* Cd2MnSe3 (P63mc): PBEsol+DMFT (remark: not the ground state) long-time d-shell moment in the paramagnet (maximum over sites) 4.844 μB, largest unscreened (instantaneous) d-shell local moment 4.860 μB
* LaO2 (Amm2): r²SCAN V/N 15.4 Å³/atom